Simulation summary

## Ba2SeTe (100) (space group Pmmn), 11.9 Å slab
PBEsol results
γ_surf: 0.6 J m⁻²

## BaZnSi (space group P63/mmc), Ga substituting for Si, 12.5% Ga
v2-sregTM results
density of electronic states g(E) within roughly 0.4 eV on either side of the Fermi level: 0.468 states/eV per atom